DFT results

At the PBE+D3(BJ) level, YIn2Bi2As (space group P-6m2) shows a formation enthalpy of -0.2 eV/atom.